Computed values

compound & space group & case & method & remark & result \\
\hline
LuPo & Fm-3m & - & r2SCAN+SOC & - & density of states within about 0.2 eV of the Fermi level 0.652 states/eV per atom; mean Fermi velocity 6.930 10⁵ m/s \\
Ti$_{3}$Cr$_{2}$N$_{5}$ (titanium chromium nitride) & Immm, no. 71 & (001) surface plane, 21.9 Å slab & GGA-PBEsol & - & density of states within about 0.2 eV of the Fermi level 0.378 states/eV per atom; spin polarisation near the Fermi level -15.29 %; largest spin moment on one atom 1.876 μB \\
intermetallic NiCu$_{3}$ & P4/mmm, no. 123 & - & HISS & - & density of states within about 0.2 eV of the Fermi level 0.305 states/eV per atom; mean Fermi velocity 9.256 10⁵ m/s \\
BrOPu(100) surface & P4/nmm, no. 129 & 10.1 Å slab & optPBE-vdW & doubtful & density of states within about 0.2 eV of the Fermi level 1.634 states/eV per atom; spin polarisation near the Fermi level 100 % \\
Ir5Pd & P-3m1 & (10-10) surface, 9.4 Å film & BLYP & - & density of states within about 0.2 eV of the Fermi level 1.187 states/eV per atom \\
intermetallic MgPdAuZn(110) surface & F$\bar{4}$3m, no. 216 & 8.8 Å slab & DFT-LDA & - & density of states within about 0.2 eV of the Fermi level 0.370 states/eV per atom \\
NiCu & - & (001) film, about 12 Å thick, with Ag for the outermost Cu & r²SCAN & - & density of states within about 0.2 eV of the Fermi level 0.967 states/eV per atom; spin polarisation near the Fermi level -64.33 %; largest spin moment on one atom 0.470 μB \\
SrAg2Zn & R3m & (11-20) surface, 9.1 Å film & DFT-LDA & - & density of states within about 0.2 eV of the Fermi level 0.380 states/eV per atom \\
Mo$_{3}$NbS$_{4}$Se$_{4}$ & Cm, no. 8 & atomically thin sheet, 2 monolayers & BEEF-vdW & - & density of states within about 0.2 eV of the Fermi level 0.342 states/eV per atom \\
intermetallic MgIr$_{2}$Zn$_{6}$ & R$\bar{3}$m, no. 166 & - & r²SCAN & - & density of states within about 0.2 eV of the Fermi level 0.262 states/eV per atom \\
YScTe (yttrium scandium telluride) & P4/nmm, no. 129 & (100) surface plane, 8.4 Å slab & HLE17 & - & density of states within about 0.2 eV of the Fermi level 1.085 states/eV per atom \\
Ti2Nb & I4/mmm & (001) surface, 8.7 Å film & DFT-LDA & - & density of states within about 0.2 eV of the Fermi level 1.803 states/eV per atom \\
Ta$_{2}$AlC (tantalum aluminum carbide) & R3m, no. 160 & (11$\bar{2}$0) surface plane, 7.7 Å slab & HSE & - & density of states within about 0.2 eV of the Fermi level 0.367 states/eV per atom \\
ordered Mg$_{2.5}$Zn$_{0.5}$Ag$_{2}$(101) surface & P4/mmm, no. 123 & 9.8 Å slab & HSE & - & density of states within about 0.2 eV of the Fermi level 0.352 states/eV per atom \\
intermetallic Sc$_{2}$IrAl(110) surface & P4/mmm, no. 123 & 4.7 Å slab & GGA-PBEsol & - & density of states within about 0.2 eV of the Fermi level 0.889 states/eV per atom \\
TiRu$_{2}$Si (titanium ruthenium silicide) & Fm$\bar{3}$m, no. 225 & (110) surface plane, 18.9 Å slab & mBEEF & - & density of states within about 0.2 eV of the Fermi level 0.222 states/eV per atom \\
GeTe$_{4}$Y$_{5}$ & - & (001) slab, ~9 Å thick, outermost Y replaced by La & GGA-PBEsol & - & density of states within about 0.2 eV of the Fermi level 0.452 states/eV per atom \\
ordered Sb$_{2}$Se$_{1.5}$Te$_{1.5}$(010) surface & Immm, no. 71 & 6.0 Å slab & DFT-LDA & doubtful & density of states within about 0.2 eV of the Fermi level 0.745 states/eV per atom \\
AgAu$_{2}$InMg$_{2}$Y$_{3}$(110) surface & Amm2, no. 38 & 5.8 Å slab & r2SCAN+D3(BJ)-ATM+SOC & - & density of states within about 0.2 eV of the Fermi level 0.775 states/eV per atom \\
intermetallic Ta$_{5}$Sn(010) surface & Cmmm, no. 65 & 13.7 Å slab & HSE & - & density of states within about 0.2 eV of the Fermi level 0.620 states/eV per atom \\
intermetallic Cu$_{4}$Zn$_{3}$Al$_{2}$ & P$\bar{3}$m1, no. 164 & - & GGA-PBEsol & - & density of states within about 0.2 eV of the Fermi level 0.171 states/eV per atom \\
intermetallic MgZr$_{3}$Co$_{2}$(101) surface & P4/mmm, no. 123 & 8.8 Å slab & r²SCAN & - & density of states within about 0.2 eV of the Fermi level 0.755 states/eV per atom; spin polarisation near the Fermi level 21.21 %; largest spin moment on one atom 1.229 μB \\
rock-salt AgF & Fm-3m & (001) surface, 7.3 Å film & GGA-PBEsol & - & density of states within about 0.2 eV of the Fermi level 0.277 states/eV per atom \\
RuZn$_{2}$Si (ruthenium zinc silicide) & P6$_{3}$/mmc, no. 194 & (10$\bar{1}$0) surface plane, 10.3 Å slab & r²SCAN & doubtful & density of states within about 0.2 eV of the Fermi level 0.410 states/eV per atom \\